First-principles data

According to SevenNet-l3i5+D3(BJ) (machine-learned potential), HgZnSeTe (#160) has a minimum optical phonon frequency ω_min at the Γ point (imaginary modes negative) of 17.20 cm⁻¹.